{"formula": "N5Ta3", "sg": "Cmcm, no. 63", "case": "Co_i defect", "xc": "r2SCAN", "remark": "this charge state isn't settled", "Bader charge on Co for defect charge state q = +2 [e]": 0.94}
{"formula": "CoCl2(10-14) with an extra CoCl2 formula unit", "case": "added Co atom (originally bonded to 4 Cl), 1.49 nm² cell", "xc": "r²SCAN+rVV10", "Co Bader charge [e]": 1.16, "shortest bond distance from the Co atom to the surface [Å]": 2.26}
{"formula": "ordered In0.75Al0.25As", "sg": "P-43m, no. 215", "case": "Co_Al defect, an ordered alloy", "xc": "r²SCAN+rVV10", "remark": "this charge state isn't settled", "Bader charge on Co for defect charge state q = 0 [e]": 0.52}
{"formula": "zincblende AlAs", "sg": "F-43m, no. 216", "case": "Co_i defect", "xc": "r2SCAN", "Bader charge on Co for defect charge state q = +1 [e]": 0.12, "Bader charge on Co for defect charge state q = -1 [e]": -0.54}
{"formula": "Co(0001) with an adatom", "case": "added Co atom (originally bonded to 3 Co) carrying 1 CO, 1.31 nm² cell", "xc": "r²SCAN+rVV10", "remark": "a state may be metastable", "Co Bader charge [e]": 0.34, "total net charge on the ligands (Bader) [e]": -0.22, "Δz(Co), outward positive [Å]": 0.12, "shortest bond distance from the Co atom to the surface [Å]": 2.31, "number of surface bonds retained by the Co atom": 3}
{"formula": "beta-MoSi2", "case": "Co_i defect", "xc": "r2SCAN", "remark": "may be far off, from a poor partition", "Bader charge on Co for defect charge state q = -1 [e]": -2.51}
{"formula": "diamond-cubic Ge", "case": "Co_Ge defect", "xc": "r2SCAN", "Bader charge on Co for defect charge state q = 0 [e]": 0.01, "Bader charge on Co for defect charge state q = -1 [e]": 0.05}
{"formula": "cubic AsB", "sg": "F-43m, no. 216", "case": "Co_B defect", "xc": "r2SCAN", "remark": "this charge state isn't settled", "Bader charge on Co for defect charge state q = -1 [e]": 0.26}